DFT results

diamond cubic Si, substitutional Sn atom complexed with an interstitial C atom (Sn$_{\mathrm{Si}}$–C$_{\mathrm{i}}$), q = 0, point group Cs | PBEsol at r2SCAN's lattice | mean bond length d_C–Si from the defect C to its 3 nearest Si atoms (64-atom host supercell, 1×1×1 k-mesh): 1.779 Å